cuprite Cu$_2$O, migration of the titanium interstitial, 2+ charge state by r2SCAN (remark: At the lowest form or the saddle a carrier is only weakly bound, and spreads over much of the supercell; The lowest form's or the saddle's largest moves, in the smaller cell and then in HSE06, add up to over 0.8 Å, so HSE06's value is less sure; At the highest saddle the closed shell isn't the lowest electronic state) => migration energy (E$_m$) for three-dimensional transport 0.69 eV
CsSH (space group I4/m), (101) surface, ending in Cs over CsS2H, from the bulk band edges by HSE06 => valence band maximum below the vacuum level 5.3 eV
Ba4Ti3O10 (space group Fmm2), Ta on Ti's site, site 4a at 0 0 0.49, in the growth that favours it most by r2SCAN with HSE06 band edges (remark: further charges may be stable) => defect formation energy ΔH$_D$,q (q = +1, E$_F$ = E$_V$) -3.41 eV
alpha-quartz SiO$_2$, interstitial hydrogen neighboring interstitial hydrogen (H$_{\mathrm{i}}$–H$_{\mathrm{i}}$) by PBE0 (remark: H_i–H_i(+2) is lower with its parts further apart) => association energy (H$_{\mathrm{i}}^{+}$ + H$_{\mathrm{i}}^{+}$ -> (H$_{\mathrm{i}}$–H$_{\mathrm{i}}$)$^{2+}$, isolated defects minus complex) -1.15 eV
wurtzite CdS (space group P6$_3$mc, #186), cadmium vacancy (V$_{\mathrm{Cd}}$) by r2SCAN+rVV10 with HSE06 band edges => transition level ε(2+/0) measured from the VBM 0.64 eV, transition level ε(2+/0) measured down from the CBM 1.59 eV, transition level ε(-/2-) measured from the VBM 1.10 eV, transition level ε(-/2-) measured down from the CBM 1.13 eV
Pb$_2$B$_2$O$_5$ (space group P1, #1), interstitial hydrogen (H$_{\mathrm{i}}$) by r2SCAN with HSE06 band edges => transition level ε(+/-) measured from the VBM 2.86 eV, transition level ε(+/-) measured down from the CBM 0.90 eV
V5Ir (space group Cmmm), V migration by the vacancy mechanism, path: the easiest by r2SCAN on a learned potential's paths => migration energy barrier 0.81 eV
cubic SrZrO$_3$ (1 0 0) surface, terminated by ZrO$_2$ over SrO, from the bulk band edges by r2SCAN => EA 1.1 eV
Y$_{0.933}$Ni$_{0.067}$N (space group Fm-3m, #225), random-alloy phase by r2SCAN => heat of mixing 58.4 meV per atom, ΔH$_{mix}$/[x(1 − x)] 1.877 eV per shared site, net magnetic spin moment μ$_{spin}$ 0.05 μ_B/atom, mass density 5.82 g/cm³, relative volume deviation from Vegard's law 1.6 %
MgBeSn$_2$As$_4$ (space group I-4, #82), carbon atom occupying an arsenic lattice site (C$_{\mathrm{As}}$) by r2SCAN+rVV10 with HSE06 band edges => transition level ε(0/-) measured from the VBM 0.04 eV, transition level ε(0/-) measured down from the CBM 1.23 eV
PdAu$_2$F$_8$ (0 1 0) surface (space group P2$_1$/c, #14), terminated by F over Au by r2SCAN => sphere-integrated magnetisation of the outermost palladium atoms 1.39 Bohr magnetons
Ba$_2$Mg$_3$F$_{10}$ (space group C2/m, #12), magnesium self-interstitial (Mg$_{\mathrm{i}}$) by r2SCAN with HSE06 band edges (remark: further charges may be stable) => number of singly occupied orbitals in the +2 charge state 0.00, number of singly occupied orbitals in the +1 charge state 1, number of singly occupied orbitals in the 0 charge state 0.00